Simulation summary

According to r2SCAN+rVV10, an F atom (bonded to Ti of the surface; one of 2 alike) of reacted XeF2 (split into Xe (with no bond to the surface) and 2 × F (on Ti)) on TiN(111), with a full layer of NH in the places of the next N (coverage 1.08 per nm²) (remark: an idealized termination; other products may be lower) has a bond length F-Ti (to the surface) of 1.85 Å and a height above the adsorbate-free surface's top heavy atom of 2.3 Å.